B₂BaO₃S₃Zr (space group P1, triclinic) by HISS => theoretical energy band gap 3.90 eV
Bi₂O₈SbV (space group I4̄, tetragonal), 5 GPa by r2SCAN meta-GGA => theoretical energy band gap 2.53 eV
spinel nickel orthogermanate, (001) in-plane biaxial strain of -2% by PBEsol0 => theoretical energy band gap 4.56 eV
AlAs₆In₅ (space group R3, rhombohedral) by DFT (PBEsol) => theoretical energy band gap 0.00 eV